First-principles data

With r²SCAN, we obtain for tetragonal Sc₄AsSe₃ (No. 139) an average volume per atom of 20.4 Å^3/atom.